We ran r2SCAN+rVV10 on Ba-doped SrTiO$_{3}$ perovskite (4 Ba replacing Sr per 8 f.u.) (one quasi-random cell, (111) film clamped to the lattice of SrRuO3, space group Cc) (remark: not checked against measurements; for one orientation of the dopants) and found that its maximum oxygen offset with respect to its site in the ideal structure is 0.06 Å.

When Hf-doped SrZrO$_{3}$ perovskite (6 Hf replacing Zr per 8 f.u.) (one quasi-random cell, stress-free, space group P21/m) is calculated with r2SCAN+rVV10 (remark: not checked against measurements), the maximum oxygen offset with respect to its site in the ideal structure is 0.45 Å.